First-principles data

Within DFT (PBE), BaSrTi2O6 (Pmm2) (2 + 2 superlattice) is found to have a mean Sr–neighbor distance (12 nearest neighbors) of 2.809 Å.
SrCa (Pmmn) (2 + 2 superlattice) was studied in DFT (PBEsol), where its mean Sr–neighbor distance (12 nearest neighbors) equals 4.047 Å.